Computed values

Within r2SCAN meta-GGA, CaMg5W2O12 (space group P-1) is found to have a mean distance from Mg to its 6 nearest neighbours of 2.194 Å. Within DFT (PBEsol), Bi4ZnMgO12 (space group Pm) is found to have a mean distance from Mg to its 6 nearest neighbours of 2.127 Å and a mean distance from Zn to its 6 nearest neighbours of 2.127 Å. Within DFT (PBEsol), Zn2Cd3MgO6 (space group Cm) is found to have a mean distance from Mg to its 6 nearest neighbours of 2.207 Å and a mean distance from Cd to its 6 nearest neighbours of 2.317 Å. PbCdMgO4 (space group Imma) was studied in DFT-LDA, where its mean distance from Mg to its 6 nearest neighbours equals 2.103 Å. Within DFT (PBE), Sn2Zn3MgO8 (space group Pm) is found to have a mean distance from Mg to its 6 nearest neighbours of 2.248 Å and a mean distance from Zn to its 6 nearest neighbours of 2.328 Å. ZnMg3CoO5 (space group Imm2) was studied in DFT (PBE), where its mean distance from Mg to its 6 nearest neighbours equals 2.124 Å. Zn2CdMgSi2O8 (space group C2/m) was studied in r2SCAN meta-GGA, where its mean distance from Mg to its 6 nearest neighbours equals 2.113 Å and its mean distance from Cd to its 6 nearest neighbours equals 2.224 Å. ZnMg3Ge4O12 (space group C2) was studied in DFT (PBEsol), where its mean distance from Mg to its 6 nearest neighbours equals 2.098 Å and its mean distance from Zn to its 6 nearest neighbours equals 2.102 Å.